- MoPdRh7 (space group #44): MACE-MPA-0 (machine-learned potential) formation energy from the elements -0.09 eV/atom
- Ba2ZnBi2 (space group Ibam): DFT (PBEsol) formation energy from the elements -0.78 eV/atom
- Sc6N5 (space group #12): hybrid DFT (HSE06) (remark: doubtful: it includes the strain energy of another functional's geometry) formation energy from the elements -1.93 eV/atom
- Cd3ZnS3Te (space group P3m1): DFT (r2SCAN) formation energy from the elements -0.72 eV/atom
- Li3NbO4 (space group #31): SevenNet-l3i5 (machine-learned potential) formation energy from the elements -2.37 eV/atom
- TaV3Pt8Ni4 (space group #23): DFT (r2SCAN) formation energy from the elements -0.48 eV/atom
- Mg3Y2Au4 (space group #164): optB88-vdW (remark: doubtful: it includes the strain energy of another functional's geometry) formation energy from the elements -0.71 eV/atom
- Ta3Nb3In2 (space group #107): optB88-vdW formation energy from the elements 0.04 eV/atom
- GaBAl3N5 (space group #8): DFT (PBEsol) formation energy from the elements -1.14 eV/atom
- GaAl2N2P (space group P3m1): DFT (PBEsol) formation energy from the elements -0.70 eV/atom
- ZrNbSn (space group I4/mmm): rMS-RPBEl (remark: doubtful: it includes the strain energy of another functional's geometry) formation energy from the elements -0.48 eV/atom
- Y3Si (space group Pnma): SevenNet-l3i5 (machine-learned potential) formation energy from the elements -0.46 eV/atom
- BaCaCdAsBi (space group #36): DFT (r2SCAN) formation energy from the elements -1.05 eV/atom
- Pt3SeTe5 (space group #157): DFT (PBEsol) formation energy from the elements -0.41 eV/atom
- Ba2OHI (space group C2/m): r²SCAN+D3(BJ)-ATM formation energy from the elements -2.10 eV/atom
- Mg3Hf2TiN6 (space group C2/m): hybrid DFT (HSE06) formation energy from the elements -1.48 eV/atom
- NbV3Cu8 (space group C2/m): DFT (r2SCAN) formation energy from the elements 0.13 eV/atom
- LaY2Fe8Ni (space group #160): BEEF-vdW (remark: doubtful: it includes the strain energy of another functional's geometry) formation energy from the elements -0.06 eV/atom
- Rh6CoPt2 (space group #12): DFT (PBEsol) formation energy from the elements 0.00 eV/atom
- Cs3AgF4 (space group #71): r²SCAN+rVV10 formation energy from the elements -2.47 eV/atom
- CsCaAt3 (space group Cmcm): LAK (remark: doubtful: it includes the strain energy of another functional's geometry) formation energy from the elements -1.78 eV/atom
- TiVC (space group #160): OFR2 (remark: doubtful: it includes the strain energy of another functional's geometry) formation energy from the elements -0.61 eV/atom
- HgZnS2 (space group Cm): DFT (r2SCAN) formation energy from the elements -0.60 eV/atom
- MgTi2C (space group #194): hybrid DFT (HSE06) (remark: doubtful: it includes the strain energy of another functional's geometry) formation energy from the elements -0.57 eV/atom